Calculated properties

[r²SCAN] CeClF3 in C2/m: c-axis hole effective mass = 0.96 m₀, mh* normal to the bc plane = 16 m₀, mh* along b = 20 m₀
[r2SCAN+rVV10] monoclinic CrRbP2Se5S2 in C2, No. 5: m*h (13° off [101]) = 5.9 m₀, mh* along b = 6.9 m₀, m*h (3° off [10−1]) = 11 m₀
[r²SCAN] UO3 in I41/amd: hole eff. mass (ab plane) = 14 m₀, c-axis hole effective mass = 23 m₀
[r²SCAN] rhombohedral MgLiF3 in R3c, No. 161: hole eff. mass (ab plane) = 13 m₀, c-axis hole effective mass = 4.2 m₀
[r2SCAN+rVV10] C12H11N5O2S in Pc: m*h (4° off [101]) = 2.4 m₀, effective mass of holes at 20° to the a-axis = 5.7 m₀, mh* along b = 8.6 m₀
[r2SCAN+rVV10] RbTl2HCl4 in Fmm2: c-axis hole effective mass = 0.37 m₀, mh* along a = 0.39 m₀, mh* along b = 2.2 m₀
[r2SCAN+rVV10] C3H6F3O3SSe2 in P-1: mh* along b = 0.80 m₀, mh at 10° to the (100) plane normal = 9.7 m₀
[r2SCAN+U+rVV10] triclinic FeRbCsCl4 in P-1, No. 2: mh* along a = 10 m₀